DFT results

[r2SCAN] BaIr2B2 (space group Fddd): plasma frequency = 2.46 eV, root mean square (RMS) electron velocity on the Fermi surface = 4.03 ×10⁵ m/s, product of resistivity and mean free path = 34.6 ×10⁻¹⁶ Ω m², lowest Drude plasma frequency = 2.32 eV, ω_p,max = 2.55 eV, ρλ product along the best axis = 30.6 ×10⁻¹⁶ Ω m²
[r2SCAN] AgGa₃Al₄ (space group Imm2, orthorhombic): plasma frequency = 8.11 eV, root mean square (RMS) electron velocity on the Fermi surface = 11.4 ×10⁵ m/s, product of resistivity and mean free path = 9.02 ×10⁻¹⁶ Ω m², lowest Drude plasma frequency = 7.98 eV, ω_p,max = 8.35 eV, ρλ product along the best axis = 8.73 ×10⁻¹⁶ Ω m²